First-principles data

elementary step SiH<sub>3</sub>CH<sub>3</sub>* → SiH<sub>2</sub>CH<sub>3</sub>* + H* on NiSi(111) (Ni/Si termination, CO precoverage 8.6 nm⁻²), supercell area of 1.16 nm² by RPBE//rev-vdW-DF2 (remark: the surface itself rearranges; the layer rearranges into a higher form than its reference, and a lower one may exist) => activation energy of the reverse reaction from the separately adsorbed products 1.51 eV
amorphous InGaO_x (In/Ga = 1/1), H atom (neighbours Ga at 1.63 Å (which has 4 O), In at 2.06 Å (5 O); nearest O at 2.52 and 2.55 Å) at an O vacancy holding two H (charge 0; as two H on metals; the missing O was bonded to 2 In and 1 Ga; nearest metals Ga at 1.7 Å, In at 2.2 Å, In at 2.2 Å, In at 3.6 Å and Ga at 3.7 Å) by LAK on r2SCAN geometries (remark: such values missed their lab check, which had only other elements; a learned potential made the glass) => C_Q (e²qQ/h) of ²H 0.071 MHz, quadrupole asymmetry parameter η 0.07